First-principles data

Within RPBE//rev-vdW-DF2, TaCl<sub>5</sub> on Al-terminated Al<sub>3</sub>Ta(110) with 4.3 I atoms per nm² preadsorbed (supercell area of 1.4 nm²) (remark: the same calculation in rev-vdW-DF2 missed its lab check on clean surfaces; it binds differently on the clean surface) is found to have a coverage-induced change in adsorption energy from the clean surface (positive if weaker) of 1.71 eV.
In migration by the vacancy mechanism in Ni3Si (Pm-3m) (starting from In on Ni's site and a vacancy of Ni, whose lowest pair has In moved to Si's site) was studied in optB86b-vdW on r²SCAN geometries (remark: the same calculation in r2SCAN missed its lab check; an upper bound), where its activation energy of diffusion at a fixed vacancy concentration equals 0.65 eV.